Calculated properties

LAK predicts that CoIrPdNi5Si8 (Pm) (remark: doubtful: it includes the strain energy of another functional's geometry) has a mixing energy relative to CoPd2Ni5Si8 and CoIr2Ni5Si8 in the Pm structure of -3.075 meV atom⁻¹.